According to HISS, V_O near the m-ZrO₂(001)/a-SiO₂ interface (2-coordinated site (all Si) in amorphous SiO₂, 4.6 Å away from interface 2) (remark: one site in one model; not converged with the cell's size; the same calculation in HSE06 missed its lab check) has a transition level above valence band of monoclinic ZrO2 (+2/0) of 2.89 eV.